First-principles data

ZrCuAgTe₃ in C2/m, #12 by r2SCAN+rVV10 => average Bader charge of Ag 0.09 e, average Bader charge of Cu 0.09 e, average Bader charge of Zr 1.73 e, average Bader charge of Te -0.64 e